First-principles data

[RPBE] diffusion of the Rh self-interstitial along the Σ5 (310)[001] symmetric tilt grain boundary in CsCl-type RhAl (remark: not checked against measurements): segregation energy from the same defect in bulk RhAl (negative if bound) = -5.98 eV